Computed values

Crystal  System  Method  Remark  Result
the reaction CH3CH(CH3)OH* → CH3CH(CH3)O* + H* on Ir(111) precovered with 1.9 hfac per nm²  1.61 nm² cell, hfac: hexafluoroacetylacetonate  rev-vdW-DF2  this method missed its lab check on clean surfaces' barriers; any barrier to entering the layer is left out  energy of the transition state relative to the gas-phase reactant -0.13 eV
the reaction Rh(C2H4)2(Cp)* → Rh(C2H4)(Cp)* + C2H4* on Rh(111) precovered with 12.7 H per nm²  1.57 nm² cell  RPBE//rev-vdW-DF2  any barrier to entering the layer is left out; only an estimate, as no saddle converged  energy of the transition state relative to the gas-phase reactant 1.57 eV
SiCl4* → SiCl3* + Cl* on tetragonal MoSi2(112), Si-terminated, 1.8 C6H6 nm⁻² precoverage  surface cell area 1.65 nm²  RPBE//rev-vdW-DF2  -  energy of the transition state relative to the gas-phase reactant 1.37 eV
reaction Ru(EtCp)2* → Ru(EtCp)* + (EtCp)* on Al-terminated RuAl(100) precovered with 13.6 H per nm²  surface cell area 1.61 nm²  r2SCAN+rVV10//rev-vdW-DF2  the same calculation in rev-vdW-DF2 missed its lab check on clean surfaces' barriers; any barrier to entering the layer is left out; DFT didn't follow the whole path  energy of the transition state relative to the gas-phase reactant -0.19 eV
reaction AlH3(N(CH3)3)* → AlH2(N(CH3)3)* + H* on Al/Rh-terminated RhAl(110) precovered with 11.9 F per nm²  surface cell area 1.01 nm²  RPBE//rev-vdW-DF2  the layer has a lower arrangement that the search missed; the saddle has no imaginary mode on a rigid slab; the surface itself rearranges; counts from the reactant's rearranged layer; may include a further rebuilding of the surface; any barrier to entering the layer is left out; the saddle is mainly another motion than the bond's breaking  energy of the transition state relative to the gas-phase reactant -2.81 eV
HCOOH* dissociation to COOH* + H* on PF3/Mo(110) with 3.6 PF3 species/nm²  surface cell area 1.12 nm²  RPBE//rev-vdW-DF2  any barrier to entering the layer is left out  energy of the transition state relative to the gas-phase reactant -0.44 eV
HCHO* dissociation to HCO* + H* on C2H5/Ru(0001) with 5.9 C2H5 species/nm²  surface cell area 1.02 nm²  r2SCAN+rVV10//rev-vdW-DF2  the same calculation in rev-vdW-DF2 missed its lab check on clean surfaces' barriers; any barrier to entering the layer is left out  energy of the transition state relative to the gas-phase reactant -0.78 eV
elementary step IrF6* → IrF5* + F* on IrAl(110) (Al/Ir termination, H precoverage 7.8 nm⁻²)  surface cell area 1.02 nm²  rev-vdW-DF2  this method missed its lab check on clean surfaces' barriers; the layer rearranges into a higher form than its reference, and a lower one may exist  energy of the transition state relative to the gas-phase reactant -4.27 eV
the reaction SiH2I2* → SiH2I* + I* on Co/Si-terminated CoSi(100) precovered with 3.2 Me-amd per nm²  1.56 nm² cell, Me-amd: N,N'-dimethylacetamidinate  r2SCAN+rVV10//rev-vdW-DF2  the same calculation in rev-vdW-DF2 missed its lab check on clean surfaces' barriers; the layer has a lower arrangement that the search missed; the saddle has no imaginary mode on a rigid slab; any barrier to entering the layer is left out; the saddle is mainly another motion than the bond's breaking; the slab's lower magnetic state isn't used  energy of the transition state relative to the gas-phase reactant -0.26 eV
elementary step Ni(CH2CHCH2)2* → Ni(CH2CHCH2)(CH2CHCH)* + H* on NiAl(110) (Al/Ni termination, CH2CHCH2 precoverage 2.1 nm⁻²)  surface cell area 0.94 nm²  rev-vdW-DF2  this method missed its lab check on clean surfaces' barriers; any barrier to entering the layer is left out  energy of the transition state relative to the gas-phase reactant -0.05 eV
decomposition of SiF3I* into SiF2I* and F* over Ni/Si-terminated NiSi(010) (lattice constants ordered b < a < c)  -  RPBE//rev-vdW-DF2  the path may rise further; only an estimate, as no saddle converged  energy of the transition state relative to the gas-phase reactant 0.70 eV
reaction ScCp3* → Sc(cyclo[CCHCHCHCH])Cp2* + H* on Al/Sc-terminated Al3Sc(111) precovered with 2.5 CH3CH(CH2)CH3 per nm²  surface cell area 2.03 nm²  optB88-vdW//rev-vdW-DF2  the same calculation in rev-vdW-DF2 missed its lab check on clean surfaces' barriers; any barrier to entering the layer is left out  energy of the transition state relative to the gas-phase reactant -1.31 eV
the reaction SiCl2* → SiCl* + Cl* on Si-terminated Mo3Si(110) precovered with 14.8 N per nm²  1.35 nm² cell  rev-vdW-DF2  this method missed its lab check on clean surfaces' barriers; the layer has a lower arrangement that the search missed; the surface itself rearranges; may include a further rebuilding of the surface; any barrier to entering the layer is left out  energy of the transition state relative to the gas-phase reactant -1.88 eV
SiH3N(CH3)2* → SiH2N(CH3)2* + H* on the Ni-terminated (100) surface of δ-Ni2Si (b < a < c setting) with 2.9 CH2CHCH2/nm² preadsorbed  surface cell area 1.05 nm²  optB88-vdW//rev-vdW-DF2  the same calculation in rev-vdW-DF2 missed its lab check on clean surfaces' barriers; the layer rearranges into a higher form than its reference, and a lower one may exist; the top lies below the separated reactants or products  energy of the transition state relative to the gas-phase reactant -1.34 eV; energy of the transition state less that on the clean surface, both relative to the gas 0.64 eV
decomposition of SiH3CH3* into SiH2CH3* and H* over Si-terminated C54 TiSi2(111) with CH3CH(CH3)O preadsorbed at 4.4 × 10¹⁴ cm⁻²  surface cell area 1.36 nm²  rev-vdW-DF2  this method missed its lab check on clean surfaces' barriers; the layer has a lower arrangement that the search missed; the saddle has no imaginary mode on a rigid slab; the surface itself rearranges; counts from the reactant's rearranged layer; the top may be too high, as its layer is in a higher form than the reactant's; the search may have missed a lower arrangement of the layer; a reactant or product has no intact minimum  energy of the transition state relative to the gas-phase reactant 1.05 eV
the reaction Al(CH3)2F* → Al(CH3)2* + F* on Pt(111)  -  RPBE//rev-vdW-DF2  the barrier may be far too high, as the path may not begin at the reactant's lowest pose; a reactant or product has no intact minimum  energy of the transition state relative to the gas-phase reactant 0.41 eV
reaction Ni(CH2CHCH2)(Cp)* → Ni(CH2CCH2)(Cp)* + H* on Si-terminated NiSi2(111) precovered with 5.2 I per nm²  surface cell area 1.15 nm²  r2SCAN+rVV10//rev-vdW-DF2  the same calculation in rev-vdW-DF2 missed its lab check on clean surfaces' barriers; any barrier to entering the layer is left out  energy of the transition state relative to the gas-phase reactant -0.14 eV
SiF2I2(ads) → SiF2I(ads) + I(ads) on Ti5Si3(0001) with mixed Si/Ti termination  -  RPBE//rev-vdW-DF2  the program warned about an electronic state; it probably has a faster way to split  energy of the transition state relative to the gas-phase reactant -1.12 eV
AlH(CH3)2* → AlH(CH3)* + CH3* on Al-terminated Al3Ta(110) with 8.6 CH3O nm⁻² preadsorbed  surface cell area 1.4 nm²  rev-vdW-DF2  this method missed its lab check on clean surfaces' barriers; the layer has a lower arrangement that the search missed; the surface itself rearranges; the layer rearranges into a higher form than its reference, and a lower one may exist; only an estimate, as no saddle converged  energy of the transition state relative to the gas-phase reactant 0.56 eV
reaction CH4* → CH3* + H* on Si-terminated MnP-type RhSi(011) (axes b < a < c) precovered with 8.8 CH3 per nm²  surface cell area 1.58 nm²  rev-vdW-DF2  this method missed its lab check on clean surfaces' barriers; the layer has a lower arrangement that the search missed; the barrier may be too high, as the path starts above the reactants' lowest state; counts from the reactant's rearranged layer; the top may be too high, as its layer is in a higher form than the reactant's; the search may have missed a lower arrangement of the layer; the barrier may be too low, as DFT didn't follow the whole path  energy of the transition state relative to the gas-phase reactant 1.78 eV; energy of the transition state less that on the clean surface, both relative to the gas 0.78 eV